Computed values

BNb5Si3 (P63/mcm, hexagonal) | DFT-r2SCAN | shear elastic modulus: 136 GPa | Young's modulus: 336 GPa
cesium tungsten selenide (Cs2WSe4) (Pnma, orthorhombic) | r²SCAN+rVV10 | shear elastic modulus: 9 GPa | Young's modulus: 22 GPa
Mg30CrVO32 (P4/mmm) | r²SCAN+U | shear elastic modulus: 118 GPa | Young's modulus: 285 GPa
intermetallic Ni3Rh5 (Cmmm, orthorhombic) | DFT-PBEsol | shear elastic modulus: 121 GPa | Young's modulus: 314 GPa
Hg3S2Te (C2, monoclinic) | r²SCAN+rVV10 | shear elastic modulus: 13 GPa | Young's modulus: 33 GPa
palladium telluride (Pd5Te) (C2/m, monoclinic) | r²SCAN+rVV10 | shear elastic modulus: 39 GPa | Young's modulus: 107 GPa
calcium cadmium tungsten oxide (CaCdW2O8) (I-4, tetragonal) | DFT-r2SCAN | shear elastic modulus: 31 GPa | Young's modulus: 84 GPa
molybdenum diphosphide (Cmc21, orthorhombic) | r²SCAN+rVV10 | shear elastic modulus: 137 GPa | Young's modulus: 330 GPa
intermetallic LiHg2 (I4/mmm, tetragonal) | DFT-r2SCAN | shear elastic modulus: 12 GPa | Young's modulus: 33 GPa
intermetallic ScPtSn (P-62c, hexagonal) | DFT-PBEsol | shear elastic modulus: 62 GPa | Young's modulus: 161 GPa
O4Y2 (C2/m, monoclinic) | r²SCAN+rVV10 | shear elastic modulus: 45 GPa | Young's modulus: 123 GPa
intermetallic NiZnSn (F-43m, cubic) | r²SCAN+rVV10 | shear elastic modulus: 41 GPa | Young's modulus: 110 GPa
LiO4SiY (P21/c, monoclinic) | DFT-r2SCAN | shear elastic modulus: 57 GPa | Young's modulus: 148 GPa
copper indium tin sulfide (CuInSnS4) (Imma, orthorhombic) | DFT-r2SCAN | shear elastic modulus: 35 GPa | Young's modulus: 93 GPa
Hf3CdN (Cmcm) | DFT-r2SCAN | shear elastic modulus: 87 GPa | Young's modulus: 219 GPa
titanium palladium silicide (TiPdSi) (Pnma, orthorhombic) | DFT-r2SCAN | shear elastic modulus: 94 GPa | Young's modulus: 241 GPa
Sr3Al2O6 (R-3m) | DFT-r2SCAN | shear elastic modulus: 52 GPa | Young's modulus: 135 GPa
yttrium magnesium telluride (Y2MgTe4) (Fd-3m, cubic) | DFT-r2SCAN | shear elastic modulus: 15 GPa | Young's modulus: 41 GPa
ordered In0.5Al0.5Bi (I-42d, tetragonal) | DFT-r2SCAN | shear elastic modulus: 21 GPa | Young's modulus: 54 GPa
intermetallic MgPtGa4 (I4/mcm, tetragonal) | r²SCAN+rVV10 | shear elastic modulus: 41 GPa | Young's modulus: 107 GPa
In6S7 (P21/m) | DFT-r2SCAN | shear elastic modulus: 22 GPa | Young's modulus: 57 GPa
intermetallic Ta2Co (I4/mcm, tetragonal) | DFT-r2SCAN | shear elastic modulus: 83 GPa | Young's modulus: 222 GPa
Ca2Ga2H2O8Si (I-42m, tetragonal) | DFT-r2SCAN | shear elastic modulus: 44 GPa | Young's modulus: 114 GPa
intermetallic CaCu2In (Fm-3m, cubic) | DFT-r2SCAN | shear elastic modulus: 20 GPa | Young's modulus: 54 GPa
intermetallic K2Ag5In4 (Fmmm, orthorhombic) | DFT-r2SCAN | shear elastic modulus: 16 GPa | Young's modulus: 43 GPa
AsNb9O25 (C2, monoclinic) | DFT-r2SCAN | shear elastic modulus: 75 GPa | Young's modulus: 194 GPa
rhodium indium germanide (Rh2InGe) (P21/c, monoclinic) | r²SCAN+rVV10 | shear elastic modulus: 47 GPa | Young's modulus: 126 GPa
HS2Tb (P21/m, monoclinic) | DFT-r2SCAN | shear elastic modulus: 16 GPa | Young's modulus: 45 GPa
NaTl-type CdLi | DFT-r2SCAN | shear elastic modulus: 18 GPa | Young's modulus: 47 GPa
titanium iron silicide (Ti2FeSi2) (C2/m, monoclinic) | DFT-r2SCAN | shear elastic modulus: 99 GPa | Young's modulus: 243 GPa
lithium bismuth niobium oxide (LiBi4Nb3O14) (C2/c, monoclinic) | r²SCAN+rVV10 | shear elastic modulus: 58 GPa | Young's modulus: 150 GPa
Ca3GeN (Pm-3m) | DFT-r2SCAN | shear elastic modulus: 43 GPa | Young's modulus: 104 GPa